* copper platinum fluoride (CuPtF₆) [No. 148], (101̄0) surface, d_slab = 7.2 Å: r2SCAN+rVV10 (remark: doubtful: it includes the strain energy of another functional's geometry) surface energy per unit area 1.04 J/m²
* Zn3S2Te [R3m], neutral Te vacancy, 24-atom cell, from the pure elements: SevenNet-0 (machine-learned potential) ΔEf 2.16 eV
* lead titanium niobium oxide (Pb₂TiNbO₆) [No. 123]: rev-vdW-DF2 N(E) within ~0.4 eV of EF 0.271 states/eV per atom
* Hf₂Ga₂Al intermetallic [No. 127]: r2SCAN N(E) within ~0.4 eV of EF 0.413 states/eV per atom
* SrCu intermetallic [No. 166]: r2SCAN a 4.301 Å, c-axis lattice parameter 23.41 Å, theoretical density 4.016 g cm⁻³, average nearest-neighbor distance ⟨dNN⟩ 2.831 Å, smallest interatomic separation 2.483 Å
* Ruddlesden–Popper Ti₂Sr₃O₇ [No. 139], Si replacing Ti, 1 out of 8: r2SCAN calculated largest eigenvalue gap in the neighborhood of the Fermi level 2.262 eV, calculated E_gap (HOMO-LUMO) 2.262 eV; vs lab value: undoped Ti2Sr3O7 (layered perovskite, I4/mmm): band gap = 3.2 eV
* K₃AuSn₄ intermetallic [No. 59], neutral vacancy on the Sn sublattice (site 2 of 2), cell size N_atoms = 32: PBEsol (remark: doubtful: the moment doesn't fit the electron count, so bands are partly filled on this k-mesh) net μ_spin per cell 0.659 μ_B, maximum local spin moment 0.060 μ_B
* Al₂ZnNiIr₂Zr₃ [No. 8], Ta replacing Zr (site 1 of 2), 1 out of 9: PBEsol N(E) within ~0.4 eV of EF 0.544 states/eV per atom
* PbPoMnO₆ [No. 149], neutral native Pb interstitial, cell size N_atoms = 27: HSE06 (remark: doubtful) calculated largest eigenvalue gap in the neighborhood of the Fermi level 0.910 eV
* ordered Ge₁.₅Si₅.₅C [No. 1], P replacing C (next to 4 Si), 1 out of 4: r2SCAN+SOC N(E) within ~0.4 eV of EF 0.122 states/eV per atom
* InSbSe [No. 8]: mTASK harmonic average of the effective mass of holes over crystal directions 0.783 m_0
* (010) Cd₂Mg₂S₃Se surface [No. 8], d_slab = 8.2 Å: HSE06 average nearest-neighbor distance ⟨dNN⟩ 2.444 Å, slab thickness d between the centres of the outermost atoms 6.990 Å, smallest interatomic separation 2.364 Å
* Cs2YbCl4 [I4/mmm]: r2SCAN formation energy -2.58 eV/atom
* Ga₃Al₅Ge₄O₂₀ [No. 1]: LAK (remark: doubtful: it includes the strain energy of another functional's geometry) energy of mixing ΔE_mix (reference states: Ga₂GeO₅ and Al₂GeO₅, both in space group Pnnm) 2.839 meV/atom
* Zr2B [R3m]: PBEsol cell volume per atom 16.5 Å3/atom
* (001) In₂S₂Se surface [No. 15], d_slab = 14.9 Å: HSE06 calculated minimum direct band gap 1.601 eV
* Ta₂AgPd₃Cu₂ intermetallic [No. 139]: PBEsol (remark: doubtful) energy of mixing ΔE_mix (reference states: TaAg₂Cu and TaPd₂Cu, both in space group P4/mmm) 0.099 meV/atom
* Sr₂IrZn intermetallic [No. 160], (112̄0) surface, d_slab = 19.5 Å: HLE17 N(E) within ~0.2 eV of EF 0.635 states/eV per atom
* ordered Zr₀.₇₅Ti₀.₂₅N [No. 2], neutral vacancy on the Zr sublattice (site 2 of 2), 32-atom cell, chemical potentials of the pure elements: HSE06 (remark: doubtful: it includes the strain energy of another functional's geometry) ΔEf 2.45 eV
* Ag3AuCu2Ga4 [Amm2]: r2SCAN formation energy 0.01 eV/atom
* BiSr₄SbBr₂ [No. 11]: PBEsol formation energy -1.47 eV/atom
* Ge₂Bi₂Te₅ [No. 160]: r2SCAN+rVV10 a 4.262 Å, c-axis lattice parameter 54.34 Å
* Sr3Pt7Au2 [C2/m]: HISS N(E) within ~0.4 eV of EF 0.388 states/eV per atom
* MgPtAu6 [C2/m], neutral Mg vacancy, 32-atom cell: r2SCAN N(E) within ~0.4 eV of EF 0.321 states/eV per atom